With harmonic transition-state theory on RPBE//rev-vdW-DF2, we obtain for the cleavage of Cu(C₂H₅)* into Cu(C₂H₄)* and H* on Al/Cu-terminated η2-CuAl(001) (setting with b shortest and a longest) (remark: the barrier may be too low, as DFT didn't follow the whole path) a base-10 logarithm of the forward reaction rate constant in s⁻¹ at 200 °C of 4.2, a base-10 logarithm of the forward reaction rate constant in s⁻¹ at 300 °C of 5.8, a base-10 logarithm of the forward reaction rate constant in s⁻¹ at 400 °C of 6.9 and a log10 of the backward rate constant in site⁻¹ s⁻¹ at 300 °C and unit coverages of 9.5.
Calculations on (CH₃)₂NNH₂* dissociation to CH₃N(CH₂)NH₂* + H* on PF₃/Mo(110) with 3.6 PF₃ species/nm² (in-plane cell area 1.12 nm²) with harmonic transition-state theory on optB88-vdW//rev-vdW-DF2 (remark: the same calculation in rev-vdW-DF2 missed its lab check on clean surfaces' barriers; may be too fast, as any rise to the separated fragments isn't counted) yield a base-10 logarithm of the forward reaction rate constant in s⁻¹ at 200 °C of 6.5, a base-10 logarithm of the forward reaction rate constant in s⁻¹ at 300 °C of 7.6 and a base-10 logarithm of the forward reaction rate constant in s⁻¹ at 400 °C of 8.4.
With harmonic transition-state theory on r2SCAN+rVV10//rev-vdW-DF2, we obtain for HCHO* → HCO* + H* on Cp-precovered Rh(111) (1.9 Cp/nm²) (in-plane cell area 1.57 nm²) (remark: the same calculation in rev-vdW-DF2 missed its lab check on clean surfaces' barriers; the slab's lower magnetic state isn't used) a base-10 logarithm of the forward reaction rate constant in s⁻¹ at 200 °C of 13.0, a base-10 logarithm of the forward reaction rate constant in s⁻¹ at 300 °C of 13.1, a base-10 logarithm of the forward reaction rate constant in s⁻¹ at 400 °C of 13.1 and a log10 of the backward rate constant in site⁻¹ s⁻¹ at 300 °C and unit coverages of 6.6.
Calculations on the dissociation of adsorbed CH₂CCHC into adsorbed CH₂CCC and H on the Co/Si-terminated CoSi₂(110) surface with harmonic transition-state theory on RPBE//rev-vdW-DF2 yield a base-10 logarithm of the forward reaction rate constant in s⁻¹ at 200 °C of 2.8, a base-10 logarithm of the forward reaction rate constant in s⁻¹ at 300 °C of 4.7, a base-10 logarithm of the forward reaction rate constant in s⁻¹ at 400 °C of 6.0 and a log10 of the backward rate constant in site⁻¹ s⁻¹ at 300 °C and unit coverages of 8.3.
Calculations on the reaction CH3CHCHC(CH3)O* → CH3CCHC(CH3)O* + H* on Al-terminated Ni2Al3(10-11) with harmonic transition-state theory on rev-vdW-DF2 (remark: this method missed its lab check on barriers) yield a base-10 logarithm of the forward reaction rate constant in s⁻¹ at 200 °C of -2.0, a base-10 logarithm of the forward reaction rate constant in s⁻¹ at 300 °C of 0.6, a base-10 logarithm of the forward reaction rate constant in s⁻¹ at 400 °C of 2.4, a log10 of the backward rate constant in site⁻¹ s⁻¹ at 300 °C and unit coverages of 3.0 and a log10 of the reactive sticking probability at 300 °C of 0.0.
Calculations on the reaction AlCpI2* → AlCpI* + I* on Al/Co-terminated CoAl(110) with harmonic transition-state theory on optB88-vdW//rev-vdW-DF2 (remark: the same calculation in rev-vdW-DF2 missed its lab check on barriers; a bond is so stretched that an adsorbate may be little more than its pieces; an adsorbate's ring lies on the surface, and has nearly left its metal; close to its periodic image, so may depend on the cell's size) yield a base-10 logarithm of the forward reaction rate constant in s⁻¹ at 200 °C of 8.6.
Calculations on the reaction H2O2* → OOH* + H* on Ir(111) precovered with 1.9 (Cp) per nm² (1.61 nm² cell) with harmonic transition-state theory on r2SCAN+rVV10//rev-vdW-DF2 (remark: the same calculation in rev-vdW-DF2 missed its lab check on clean surfaces' barriers; the layer has a lower arrangement that the search missed) yield a base-10 logarithm of the forward reaction rate constant in s⁻¹ at 200 °C of 9.1, a base-10 logarithm of the forward reaction rate constant in s⁻¹ at 300 °C of 9.7 and a base-10 logarithm of the forward reaction rate constant in s⁻¹ at 400 °C of 10.1.
With harmonic transition-state theory on r2SCAN+rVV10//rev-vdW-DF2, we obtain for the reaction SiF* → F* + Si* on Si-terminated NbSi2(10-12) precovered with 13.7 Si per nm² (1.53 nm² cell) (remark: the same calculation in rev-vdW-DF2 missed its lab check on clean surfaces' barriers; the surface itself rearranges; the layer has a lower arrangement that the search missed) a base-10 logarithm of the forward reaction rate constant in s⁻¹ at 200 °C of 6.1, a base-10 logarithm of the forward reaction rate constant in s⁻¹ at 300 °C of 7.3, a base-10 logarithm of the forward reaction rate constant in s⁻¹ at 400 °C of 8.1 and a log10 of the backward rate constant in site⁻¹ s⁻¹ at 300 °C and unit coverages of 4.0.
Calculations on the surface reaction Al(C₂H₅)₃I* + ZrI₃* → Al(C₂H₅)₂I* + Zr(C₂H₅)I₃* on Al-terminated D0_23-ZrAl₃(110) with harmonic transition-state theory on rev-vdW-DF2 (remark: this method missed its lab check on barriers; a reactant or product has no intact minimum) yield a log₁₀(k1/s⁻¹), forward step, per site with θ = 1 for each adsorbed reactant, T = 200 °C of 5.5, a log₁₀(k1/s⁻¹), forward step, per site with θ = 1 for each adsorbed reactant, T = 300 °C of 6.5 and a log₁₀(k1/s⁻¹), forward step, per site with θ = 1 for each adsorbed reactant, T = 400 °C of 7.2.
With harmonic transition-state theory on RPBE//rev-vdW-DF2, we obtain for the reaction cyclo[CH(SiCl2)CHCHCHCH]* → (Cp)* + SiCl2* on Si-terminated Mo5Si3(110) a base-10 logarithm of the forward reaction rate constant in s⁻¹ at 200 °C of 4.7, a base-10 logarithm of the forward reaction rate constant in s⁻¹ at 300 °C of 6.3, a base-10 logarithm of the forward reaction rate constant in s⁻¹ at 400 °C of 7.4 and a log10 of the backward rate constant in site⁻¹ s⁻¹ at 300 °C and unit coverages of 7.0.
With harmonic transition-state theory on rev-vdW-DF2, we obtain for the Langmuir–Hinshelwood step Al(CH₃)₃Cl* + WO₂Cl* → Al(CH₃)₂Cl* + WO₂(CH₃)Cl* on W(110) (remark: this method missed its lab check on barriers; a bond is so stretched that an adsorbate may be little more than its pieces; only an estimate, as no saddle converged) a log₁₀(k1/s⁻¹), forward step, per site with θ = 1 for each adsorbed reactant, T = 200 °C of 1.8, a log₁₀(k1/s⁻¹), forward step, per site with θ = 1 for each adsorbed reactant, T = 300 °C of 3.6 and a log₁₀(k1/s⁻¹), forward step, per site with θ = 1 for each adsorbed reactant, T = 400 °C of 4.8.
Calculations on the surface reaction Si₃H₈* → SiH₃SiHSiH₃* + H* on silicon-terminated TaSi₂(101̄2) precovered with 7.9 CH₃/nm² (in-plane cell area 1.53 nm²) with harmonic transition-state theory on rev-vdW-DF2 (remark: this method missed its lab check on clean surfaces' barriers; the surface itself rearranges; the layer rearranges into a lower form than its reference; an adsorbed state may be short-lived; it may split as it lands; the layer has a lower arrangement that the search missed; the saddle has no imaginary mode on a rigid slab; counts from the reactant's rearranged layer; the top may be too high, as its layer is in a higher form than the reactant's; the saddle is mainly another motion than the bond's breaking; further bonds break past the saddle) yield a base-10 logarithm of the forward reaction rate constant in s⁻¹ at 200 °C of -7.6, a base-10 logarithm of the forward reaction rate constant in s⁻¹ at 300 °C of -4.7 and a base-10 logarithm of the forward reaction rate constant in s⁻¹ at 400 °C of -2.6.
With harmonic transition-state theory on rev-vdW-DF2, we obtain for the reaction Al(C2H5)Cl2* → AlCl2* + C2H5* on Al/Ru-terminated RuAl(110) (remark: this method missed its lab check on barriers) a base-10 logarithm of the forward reaction rate constant in s⁻¹ at 200 °C of 8.6, a base-10 logarithm of the forward reaction rate constant in s⁻¹ at 300 °C of 9.3, a base-10 logarithm of the forward reaction rate constant in s⁻¹ at 400 °C of 9.9, a log10 of the backward rate constant in site⁻¹ s⁻¹ at 300 °C and unit coverages of 9.4 and a log10 of the reactive sticking probability at 300 °C of 0.0.
With harmonic transition-state theory on rev-vdW-DF2, we obtain for the reaction Si₂Cl₆* → 2 SiCl₃* on Si-terminated tetragonal MoSi₂(112) precovered with 12.1 F per nm² (in-plane cell area 1.24 nm²) (remark: this method missed its lab check on clean surfaces' barriers; the surface itself rearranges; may include a further rebuilding of the surface; only an estimate, as no saddle converged; may be too fast, as any rise to the separated fragments isn't counted) a base-10 logarithm of the forward reaction rate constant in s⁻¹ at 200 °C of -16.3, a base-10 logarithm of the forward reaction rate constant in s⁻¹ at 300 °C of -11.0, a base-10 logarithm of the forward reaction rate constant in s⁻¹ at 400 °C of -7.3 and a log10 of the reactive sticking coefficient at 300 °C, neglecting site blocking by the layer of -23.5.
With harmonic transition-state theory on RPBE//rev-vdW-DF2, we obtain for SiHI₃* scission to SiHI₂* + I* over Ni-terminated δ-phase Ni₂Si (100) (lattice axes b < a < c) carrying 2.9 preadsorbed PF₃ per nm² (in-plane cell area 1.05 nm²) (remark: the layer rearranges into a higher form than its reference, and a lower one may exist; an adsorbate has partly split; an adsorbed state may be short-lived) a base-10 logarithm of the forward reaction rate constant in s⁻¹ at 200 °C of 9.8, a base-10 logarithm of the forward reaction rate constant in s⁻¹ at 300 °C of 10.2 and a base-10 logarithm of the forward reaction rate constant in s⁻¹ at 400 °C of 10.6.
Calculations on the reaction HCO* → CO* + H* on Si/Ti-terminated Ti5Si3(0001) with harmonic transition-state theory on rev-vdW-DF2 (remark: this method missed its lab check on barriers; the program warned about an electronic state) yield a base-10 logarithm of the forward reaction rate constant in s⁻¹ at 200 °C of 2.9, a base-10 logarithm of the forward reaction rate constant in s⁻¹ at 300 °C of 4.7, a base-10 logarithm of the forward reaction rate constant in s⁻¹ at 400 °C of 6.1 and a log10 of the backward rate constant in site⁻¹ s⁻¹ at 300 °C and unit coverages of -1.0.
With harmonic transition-state theory on optB88-vdW//rev-vdW-DF2, we obtain for the reaction Ni(tmeda)Cl2* → Ni(CH3N(CH2)CH2CH2N(CH3)CH3)Cl2* + H* on Ni/Si-terminated NiSi(111) precovered with 3.9 I per nm² (1.54 nm² cell, tmeda: tetramethylethylenediamine) (remark: the same calculation in rev-vdW-DF2 missed its lab check on clean surfaces' barriers; the barrier may be too high, as the path starts above the reactants' lowest state; the barrier may be too low, as DFT didn't follow the whole path; may be too fast, as any rise to the separated fragments isn't counted) a base-10 logarithm of the forward reaction rate constant in s⁻¹ at 200 °C of -6.2, a base-10 logarithm of the forward reaction rate constant in s⁻¹ at 300 °C of -2.8 and a base-10 logarithm of the forward reaction rate constant in s⁻¹ at 400 °C of -0.4.
With harmonic transition-state theory on RPBE//rev-vdW-DF2, we obtain for the reaction Al(CH3)2(Cp)* → Al(CH3)2* + (Cp)* on Al/Cu-terminated θ-CuAl2(101) a base-10 logarithm of the forward reaction rate constant in s⁻¹ at 200 °C of 9.9, a base-10 logarithm of the forward reaction rate constant in s⁻¹ at 300 °C of 10.5, a base-10 logarithm of the forward reaction rate constant in s⁻¹ at 400 °C of 10.9, a log10 of the backward rate constant in site⁻¹ s⁻¹ at 300 °C and unit coverages of 8.1 and a log10 of the reactive sticking probability at 300 °C of -7.4.
With harmonic transition-state theory on optB88-vdW//rev-vdW-DF2, we obtain for the reaction Al(CH3CH(CH2)CH3)(iPr-amd)* → Al(iPr-amd)* + CH3CH(CH2)CH3* on Al-terminated NiAl(100) (iPr-amd: N,N'-diisopropylacetamidinate) (remark: the same calculation in rev-vdW-DF2 missed its lab check on barriers) a base-10 logarithm of the forward reaction rate constant in s⁻¹ at 200 °C of -2.4, a base-10 logarithm of the forward reaction rate constant in s⁻¹ at 300 °C of 0.3, a base-10 logarithm of the forward reaction rate constant in s⁻¹ at 400 °C of 2.2 and a log10 of the backward rate constant in site⁻¹ s⁻¹ at 300 °C and unit coverages of -0.7.
Calculations on the reaction Co(acac)3* + H* → Co(acac)2* + Hacac* on Co/Si-terminated CoSi(100) precovered with 10.2 H per nm² (1.56 nm² cell, Hacac: acetylacetone (enol), acac: acetylacetonate) with harmonic transition-state theory on r2SCAN+rVV10//rev-vdW-DF2 (remark: the same calculation in rev-vdW-DF2 missed its lab check on clean surfaces' barriers; the energy of spin polarization is rev-vdW-DF2's; the barrier may be too low, as DFT didn't follow the whole path; DFT didn't follow the whole path; the slab's lower magnetic state isn't used; may be too fast, as any rise to the separated fragments isn't counted) yield a log₁₀(k1/s⁻¹), forward step, per site with θ = 1 for each adsorbed reactant, T = 200 °C of 2.3, a log₁₀(k1/s⁻¹), forward step, per site with θ = 1 for each adsorbed reactant, T = 300 °C of 3.7 and a log₁₀(k1/s⁻¹), forward step, per site with θ = 1 for each adsorbed reactant, T = 400 °C of 4.7.
With harmonic transition-state theory on r2SCAN+rVV10//rev-vdW-DF2, we obtain for the reaction Rh(CO)* → Rh* + CO* on Si-terminated MnP-type RhSi(011) (axes b < a < c) precovered with 2.5 Cl per nm² (1.58 nm² cell) (remark: the same calculation in rev-vdW-DF2 missed its lab check on clean surfaces' barriers) a base-10 logarithm of the forward reaction rate constant in s⁻¹ at 200 °C of -3.7, a base-10 logarithm of the forward reaction rate constant in s⁻¹ at 300 °C of -0.9, a base-10 logarithm of the forward reaction rate constant in s⁻¹ at 400 °C of 1.1 and a log10 of the backward rate constant in site⁻¹ s⁻¹ at 300 °C and unit coverages of 6.6.
With harmonic transition-state theory on rev-vdW-DF2, we obtain for the reaction Hf(N(CH3)2)(NH2)(Cp)* → Hf(NH2)(Cp)* + N(CH3)2* on Hf/N-terminated HfN(100) (remark: this method missed its lab check on barriers) a base-10 logarithm of the forward reaction rate constant in s⁻¹ at 200 °C of 1.6, a base-10 logarithm of the forward reaction rate constant in s⁻¹ at 300 °C of 3.6, a base-10 logarithm of the forward reaction rate constant in s⁻¹ at 400 °C of 5.0 and a log10 of the backward rate constant in site⁻¹ s⁻¹ at 300 °C and unit coverages of 5.4.
Calculations on the surface reaction Si₃H₈* → SiH₃SiHSiH₃* + H* over PtSi(011), Si-terminated, axes b < a < c, with a preadsorbed Si density of 15.8 per nm² (in-plane cell area 1.58 nm²) with harmonic transition-state theory on r2SCAN+rVV10//rev-vdW-DF2 (remark: the same calculation in rev-vdW-DF2 missed its lab check on clean surfaces' barriers; the surface itself rearranges; the search may have missed a lower arrangement of the layer) yield a base-10 logarithm of the forward reaction rate constant in s⁻¹ at 200 °C of 6.0, a base-10 logarithm of the forward reaction rate constant in s⁻¹ at 300 °C of 7.0, a base-10 logarithm of the forward reaction rate constant in s⁻¹ at 400 °C of 7.7 and a log10 of the reactive sticking probability at 300 °C of -5.0.
With harmonic transition-state theory on rev-vdW-DF2, we obtain for the reaction Si₃H₈* → SiH₃SiH₂SiH₂* + H* on Ru/Si-terminated CsCl-type RuSi(110) with 2.1 trimethylenemethane (tmm) per nm² preadsorbed (0.97 nm² cell, tmm: trimethylenemethane) (remark: this method missed its lab check on clean surfaces' barriers; an adsorbate has partly split; it may split as it lands) a base-10 logarithm of the forward reaction rate constant in s⁻¹ at 200 °C of 0.5, a base-10 logarithm of the forward reaction rate constant in s⁻¹ at 300 °C of 2.6 and a base-10 logarithm of the forward reaction rate constant in s⁻¹ at 400 °C of 4.1.